Simulation summary

1. hexagonal YHf₂Zr in P-6m2, at 1 GPa: vdW-DF-C09 calculated band gap 0.00 eV